1. surface reaction CH3CH(CH3)NC(CH2)NC(CH3)CH3_ads → CH3CH(CH2)NC(CH2)NC(CH3)CH3_ads + H_ads on NiSi(111), Ni/Si termination: harmonic transition-state theory on optB88-vdW//rev-vdW-DF2 (remark: the same calculation in rev-vdW-DF2 missed its lab check on barriers) log10 of the forward rate coefficient in s⁻¹ at 200 °C -5.5, log10 of the forward rate coefficient in s⁻¹ at 300 °C -2.3, log10 of the forward rate coefficient in s⁻¹ at 400 °C 0.0
2. reaction cyclo[CH(Si)CHCHCHCH]* → (Cp)* + Si* on Si-terminated C54-TiSi2(111): optB88-vdW//rev-vdW-DF2 (remark: not checked against measurements; the surface itself rearranges) surface reaction energy ΔE, each adsorbate in its own cell -0.32 eV
3. the gas-phase dissociative ionization e⁻ + VOBr2 → VOBr + Br⁺ + 2 e⁻: CCSD(T)//ωB97X-D3(BJ) (remark: not checked against measurements; some of this molecule's thresholds have a large triples correction) 0 K thermochemical threshold energy 15.24 eV
4. InGaZnO4 in the amorphous phase, O atom (neighbours Ga at 1.91 Å (which has 5 O), In at 2.06 Å (5 O), In at 2.12 Å (3 O); 3.34 Å from the defect) at an O vacancy holding one H (charge 0; as H on metal; the missing O was bonded to 2 In and 1 Zn; nearest metals In at 1.9 Å, In at 2.2 Å, Zn at 2.4 Å, Ga at 3.4 Å and Ga at 3.6 Å): r2SCAN (remark: a learned potential made the glass; it may ionize in a larger cell; this form is never the stable one in HSE06) s-projected atomic spin population (PAW sphere) 0.009 electrons, np↑ − np↓ within the atomic PAW sphere 0.039 electrons
5. amorphous gallium-zinc oxide (1:1 Ga:Zn), Zn atom (bonded to 4 O; 3.03 Å from the defect) at an O vacancy holding one H (charge -1; as H on metal; the missing O was bonded to 1 Ga and 3 Zn; nearest metals Ga at 1.5 Å, Zn at 1.7 Å, Zn at 1.8 Å, Zn at 2.0 Å and Ga at 3.3 Å): r2SCAN (remark: such values missed their lab check; a learned potential made the glass; metals trap two of the electrons, and in HSE06 such forms are almost never as stable as charge +1; the sign means little, as η is near 1) ⁶⁷Zn C_Q -22.9 MHz, asymmetry parameter η of the electric field gradient tensor 0.94
6. gas-phase dissociative electron attachment e⁻ + CrCp2 → CrCp⁻ + Cp: r2SCAN-D4//ωB97X-D3(BJ) (remark: not checked against measurements) 0 K thermochemical threshold energy 2.92 eV
7. C-doped Σ9 (114)[1-10] symmetric tilt grain boundary in bcc W, interstitial dopant, areal concentration 2.35×10¹⁸ m⁻²: PBEsol + Landauer transport (remark: the same calculation in r2SCAN missed its lab check on pure metals' clean boundaries; the functionals differ widely on the added resistance; may not be converged) increase in resistance-area product over the clean boundary 0.090 fΩ m², specific resistance (resistance × area) 1.32 fΩ m², mean electron reflection probability 55.7 %, specific Landauer conductance (per unit area) 0.4220 ×10¹⁵ S/m²
8. aqueous conversion of [TiO(C6H4O2)(OH)2]²⁻ (square pyramidal, singlet, ligand bound by 2 phenolic O) to [Ti(C6H4O2)(OH)4]²⁻ (octahedral, singlet, ligand bound by 2 phenolic O), balanced by liquid water; ligand, in any protonation state: catecholate: ωB97M-V/SMD//B3LYP-D4 with 12 explicit outer waters and a learned potential's vibrations (remark: not checked against measurements; unsure by about 10 kJ/mol) standard Gibbs energy change (ΔG°, 25 °C) 18.0 kJ mol⁻¹